DFT results

Co₂SiGe₂ (space group #164) was studied in DFT-r2SCAN, where its average DOS within approximately ±0.2 eV of the Fermi level equals 0.423 states/eV per atom.